Calculated properties

intermetallic Mn₃Pd₂Au₃ [No. 189] / DFT-r2SCAN / formation energy -0.35 eV/atom
intermetallic Ce₃Pb₃Sn₄ [No. 65] / DFT-r2SCAN / formation energy -0.59 eV/atom
La8As4P3S [R-3m] / r2SCAN+rVV10 / formation energy -1.93 eV/atom
Ag₂AuS₂ (silver gold sulfide) [No. 139] / r2SCAN+rVV10 / formation energy -0.08 eV/atom
CH4N6 [P21/c] / r2SCAN+rVV10 / formation energy 0.07 eV/atom
La₃Cu₃Sb₄ (lanthanum copper antimonide) [No. 220] / DFT-r2SCAN / formation energy -0.95 eV/atom
BaAgW2O8 [P-1] / DFT-r2SCAN / formation energy -2.20 eV/atom
EuAl₂Se₂S₂ [No. 66] / r2SCAN+rVV10 / formation energy -1.54 eV/atom